Simulation summary

Compound  Symmetry  Functional  Result
YAgTe2  R3m, No. 160  vdW-DF-cx  C33 47.42 GPa; C44 5.39 GPa; Poisson's ratio (Voigt–Reuss–Hill average) 0.402; longitudinal wave velocity of the polycrystalline aggregate 2.745 km s⁻¹; transverse elastic wave velocity in the polycrystal 1.111 km s⁻¹; Debye temperature from elastic wave velocities 116.4 K
TaMoRu3Pt3  P-6m2  PBEsol  C33 602.5 GPa; C44 151.6 GPa; Poisson's ratio (Voigt–Reuss–Hill average) 0.285; longitudinal wave velocity of the polycrystalline aggregate 5.599 km s⁻¹; transverse elastic wave velocity in the polycrystal 3.068 km s⁻¹; Debye temperature from elastic wave velocities 417.6 K
Ga3Au2Y  P6/mmm, No. 191  PBEsol  C33 170.1 GPa; C44 21.05 GPa; orientationally averaged unscreened plasma frequency 6.041 eV; Drude ħω_p (ab-plane component) 5.983 eV; c-axis unscreened plasma energy 6.155 eV; product of resistivity and electron mean free path, averaged over directions 13.16 10⁻¹⁶ Ω m²
Mg2CaLa3  P4/mmm, No. 123  PBEsol  C33 34.30 GPa; C44 30.20 GPa; orientationally averaged unscreened plasma frequency 2.341 eV; Drude ħω_p (ab-plane component) 2.741 eV; product of resistivity and electron mean free path, averaged over directions 31.50 10⁻¹⁶ Ω m²; ρλ perpendicular to the c-axis 23.85 10⁻¹⁶ Ω m²
Pd6Ge2Si  P-62m, No. 189  PBEsol  C33 197.7 GPa; C44 92.84 GPa; Poisson's ratio (Voigt–Reuss–Hill average) 0.367; longitudinal wave velocity of the polycrystalline aggregate 5.008 km s⁻¹; transverse elastic wave velocity in the polycrystal 2.295 km s⁻¹; Debye temperature from elastic wave velocities 316.4 K
WTaGeSi3  P4mm, No. 99  PBEsol  C33 458.2 GPa; C44 200.7 GPa; orientationally averaged unscreened plasma frequency 3.874 eV; Drude ħω_p (ab-plane component) 4.487 eV; c-axis unscreened plasma energy 2.182 eV; product of resistivity and electron mean free path, averaged over directions 21.69 10⁻¹⁶ Ω m²
MoTaSi2As2  P4mm, No. 99  PBEsol  C33 339.9 GPa; C44 114.7 GPa; orientationally averaged unscreened plasma frequency 3.421 eV; Drude ħω_p (ab-plane component) 3.437 eV; c-axis unscreened plasma energy 3.388 eV; product of resistivity and electron mean free path, averaged over directions 18.82 10⁻¹⁶ Ω m²
Ga2TeSe  R3m  PBEsol+D3  C33 42.80 GPa; C44 11.93 GPa; Poisson's ratio (Voigt–Reuss–Hill average) 0.267
NaZnCl3  R-3  PBEsol  C33 45.20 GPa; C44 11.38 GPa; Poisson's ratio (Voigt–Reuss–Hill average) 0.339; longitudinal wave velocity of the polycrystalline aggregate 4.053 km s⁻¹; transverse elastic wave velocity in the polycrystal 1.999 km s⁻¹; Debye temperature from elastic wave velocities 239.1 K
Sr2NiCuSb2  P-6m2  PBEsol  C33 73.77 GPa; C44 31.13 GPa; orientationally averaged unscreened plasma frequency 3.193 eV; Drude ħω_p (ab-plane component) 3.881 eV; product of resistivity and electron mean free path, averaged over directions 26.34 10⁻¹⁶ Ω m²; ρλ perpendicular to the c-axis 18.71 10⁻¹⁶ Ω m²
Al3Co2Ag  P4/mmm, No. 123  PBEsol  C33 160.0 GPa; C44 86.50 GPa; Poisson's ratio (Voigt–Reuss–Hill average) 0.305; longitudinal wave velocity of the polycrystalline aggregate 6.034 km s⁻¹; transverse elastic wave velocity in the polycrystal 3.198 km s⁻¹; Debye temperature from elastic wave velocities 454.7 K
PbMn3  P4mm, No. 99  r2SCAN  C33 74.25 GPa; C44 48.57 GPa; highest zone-center phonon frequency of the computed cell 194.2 cm^-1; largest on-site spin moment 4.089 μB; Poisson's ratio (Voigt–Reuss–Hill average) 0.232; longitudinal wave velocity of the polycrystalline aggregate 3.537 km s⁻¹
ZnRbAs  P-6m2, No. 187  PBEsol  C33 47.23 GPa; C44 13.47 GPa; Poisson's ratio (Voigt–Reuss–Hill average) 0.225; longitudinal wave velocity of the polycrystalline aggregate 3.774 km s⁻¹; transverse elastic wave velocity in the polycrystal 2.248 km s⁻¹; Debye temperature from elastic wave velocities 244.5 K
CsLiGeF6  P312  PBEsol  C33 49.47 GPa; C44 12.28 GPa; Poisson's ratio (Voigt–Reuss–Hill average) 0.302; longitudinal wave velocity of the polycrystalline aggregate 3.439 km s⁻¹; transverse elastic wave velocity in the polycrystal 1.830 km s⁻¹; Debye temperature from elastic wave velocities 237.7 K
Zr4Si2CN  P-3m1  HSE06  C33 311.4 GPa; C44 137.2 GPa; Poisson's ratio (Voigt–Reuss–Hill average) 0.250; longitudinal wave velocity of the polycrystalline aggregate 7.227 km s⁻¹; transverse elastic wave velocity in the polycrystal 4.174 km s⁻¹; Debye temperature from elastic wave velocities 552.1 K
Au4CuY  R3m, No. 160  PBEsol  C33 202.6 GPa; C44 38.77 GPa; orientationally averaged unscreened plasma frequency 3.337 eV; Drude ħω_p (ab-plane component) 3.218 eV; c-axis unscreened plasma energy 3.562 eV; product of resistivity and electron mean free path, averaged over directions 20.34 10⁻¹⁶ Ω m²
Ba2HgAuAs2  P-6m2  PBEsol  C33 56.12 GPa; C44 24.13 GPa; Poisson's ratio (Voigt–Reuss–Hill average) 0.334; longitudinal wave velocity of the polycrystalline aggregate 3.005 km s⁻¹; transverse elastic wave velocity in the polycrystal 1.500 km s⁻¹; Debye temperature from elastic wave velocities 165.4 K
RhSrSi  P4/nmm, No. 129  PBEsol  C33 25.66 GPa; C44 25.20 GPa; Poisson's ratio (Voigt–Reuss–Hill average) 0.175; longitudinal wave velocity of the polycrystalline aggregate 4.009 km s⁻¹; transverse elastic wave velocity in the polycrystal 2.515 km s⁻¹; Debye temperature from elastic wave velocities 288.1 K
CdMg2S3  I-4m2  PBEsol  C33 69.39 GPa; C44 26.83 GPa; Poisson's ratio (Voigt–Reuss–Hill average) 0.364; longitudinal wave velocity of the polycrystalline aggregate 5.209 km s⁻¹; transverse elastic wave velocity in the polycrystal 2.410 km s⁻¹; Debye temperature from elastic wave velocities 283.2 K
ZrBi2BaO6  R-3, No. 148  PBEsol  C33 107.1 GPa; C44 32.79 GPa; Poisson's ratio (Voigt–Reuss–Hill average) 0.291; longitudinal wave velocity of the polycrystalline aggregate 3.908 km s⁻¹; transverse elastic wave velocity in the polycrystal 2.123 km s⁻¹; Debye temperature from elastic wave velocities 273.2 K
InAsO4  I-4  PBEsol  C33 14.00 GPa; C44 6.45 GPa; Poisson's ratio (Voigt–Reuss–Hill average) 0.328; longitudinal wave velocity of the polycrystalline aggregate 2.475 km s⁻¹; transverse elastic wave velocity in the polycrystal 1.253 km s⁻¹; Debye temperature from elastic wave velocities 157.7 K
Ti5S4  I4/m  PBEsol  C33 206.5 GPa; C44 75.06 GPa; Poisson's ratio (Voigt–Reuss–Hill average) 0.276; longitudinal wave velocity of the polycrystalline aggregate 6.468 km s⁻¹; transverse elastic wave velocity in the polycrystal 3.598 km s⁻¹; Debye temperature from elastic wave velocities 474.5 K
Ir2Zr2La  I4/mmm, No. 139  PBEsol  C33 181.1 GPa; C44 22.97 GPa; orientationally averaged unscreened plasma frequency 3.650 eV; Drude ħω_p (ab-plane component) 3.899 eV; c-axis unscreened plasma energy 3.093 eV; product of resistivity and electron mean free path, averaged over directions 15.49 10⁻¹⁶ Ω m²
ScTi2TaO8  I-4m2  PBEsol  C33 372.6 GPa; C44 12.62 GPa; Poisson's ratio (Voigt–Reuss–Hill average) 0.417
GaPtMg2O6  R3, No. 146  PBEsol  C33 260.8 GPa; C44 82.47 GPa; Poisson's ratio (Voigt–Reuss–Hill average) 0.313; longitudinal wave velocity of the polycrystalline aggregate 6.586 km s⁻¹; transverse elastic wave velocity in the polycrystal 3.434 km s⁻¹; Debye temperature from elastic wave velocities 527.0 K
Nb2PtPd  P4/mmm  PBEsol  C33 396.6 GPa; C44 146.3 GPa; orientationally averaged unscreened plasma frequency 6.538 eV; Drude ħω_p (ab-plane component) 6.554 eV; c-axis unscreened plasma energy 6.505 eV; product of resistivity and electron mean free path, averaged over directions 7.899 10⁻¹⁶ Ω m²
Mn4BC  I422, No. 97  PBEsol  C33 349.7 GPa; C44 138.8 GPa; Poisson's ratio (Voigt–Reuss–Hill average) 0.353; longitudinal wave velocity of the polycrystalline aggregate 7.910 km s⁻¹; transverse elastic wave velocity in the polycrystal 3.774 km s⁻¹; Debye temperature from elastic wave velocities 623.3 K
NiCoYB2  I-4m2, No. 119  HSE06  C33 180.4 GPa; C44 122.8 GPa; Poisson's ratio (Voigt–Reuss–Hill average) 0.189; longitudinal wave velocity of the polycrystalline aggregate 6.946 km s⁻¹; transverse elastic wave velocity in the polycrystal 4.300 km s⁻¹; Debye temperature from elastic wave velocities 623.8 K
AlTa4Si  I422, No. 97  PBEsol  C33 368.7 GPa; C44 146.7 GPa; orientationally averaged unscreened plasma frequency 3.949 eV; Drude ħω_p (ab-plane component) 3.245 eV; c-axis unscreened plasma energy 5.072 eV; product of resistivity and electron mean free path, averaged over directions 13.01 10⁻¹⁶ Ω m²
Mo3TiC2P2  P3m1, No. 156  HSE06  C33 379.9 GPa; C44 162.6 GPa; Poisson's ratio (Voigt–Reuss–Hill average) 0.312; longitudinal wave velocity of the polycrystalline aggregate 7.403 km s⁻¹; transverse elastic wave velocity in the polycrystal 3.869 km s⁻¹; Debye temperature from elastic wave velocities 558.2 K
FeCrV4  P4/mmm, No. 123  PBEsol  C33 386.2 GPa; C44 55.89 GPa; Poisson's ratio (Voigt–Reuss–Hill average) 0.353; longitudinal wave velocity of the polycrystalline aggregate 6.825 km s⁻¹; transverse elastic wave velocity in the polycrystal 3.251 km s⁻¹; Debye temperature from elastic wave velocities 475.4 K
Cu2Ru3W  P4/mmm, No. 123  PBEsol  C33 256.4 GPa; C44 167.1 GPa; orientationally averaged unscreened plasma frequency 5.967 eV; Drude ħω_p (ab-plane component) 6.705 eV; c-axis unscreened plasma energy 4.111 eV; product of resistivity and electron mean free path, averaged over directions 5.654 10⁻¹⁶ Ω m²